DFT results

Q: What does drift-diffusion with the PBEsol barrier (HSE06 oxide band edges) give for the TiC electrode on a bilayer dielectric of 1.8-nm-thick HfO2 and 0.7-nm-thick SiO2 with 3 nitrogen atom(s) in the oxygen plane and 4 hafnium atom(s) in the contact plane?
A: The gate threshold voltage is -0.368 V.

Q: What does r2SCAN give for the SiO2(0.4 nm)/HfO2(2.6 nm)/TaC heterostructure whose capping and oxygen planes respectively contain 1 Y and 2 N atoms?
A: The gate threshold voltage is 0.127 V, the log₁₀ of the gate current density J_g is -4.93 A/cm² and the effective work function of the gate electrode (Φ_m,eff) is 4.33 eV.

Q: What does drift-diffusion with the PBEsol/HSE06 barrier give for the HfN/2.1 nm HfO2/0.5 nm SiO2 gate stack with 3 C in the O layer?
A: The gate threshold voltage is 0.245 V and the channel sheet density N_s is 7.90 10¹²/cm².

Task: estimate the drift-diffusion with the PBEsol barrier (HSE06 oxide band edges) result for ZrN on 1.8 nm HfO2 and 0.7 nm SiO2, cap plane with 1 Zr, oxygen plane with 3 N, contact plane with 2 Hf and 2 Sc, second plane with 2 C.
Answer: gate threshold voltage -0.237 V

Q: What does LDA give for the TiN/1.4 nm HfO2/1 nm SiO2 gate stack with 2 N in the O layer?
A: The gate threshold voltage is 0.0198 V, the log₁₀ of the gate current density J_g is -2.76 A/cm², the channel sheet density N_s is 8.98 10¹²/cm², the effective work function of the gate electrode (Φ_m,eff) is 4.24 eV and the work per unit area to separate the interface into two free surfaces is 6.32 J/m².

Task: estimate the PBE result for MoC on 2.4 nm HfO2 and 0.7 nm SiO2, oxygen plane with 3 vacant, contact plane with 4 vacant.
Answer: gate threshold voltage 0.130 V, log₁₀ of the gate current density J_g -5.78 A/cm², channel sheet density N_s 7.98 10¹²/cm², effective work function of the gate electrode (Φ_m,eff) 4.34 eV and work per unit area to separate the interface into two free surfaces 7.29 J/m²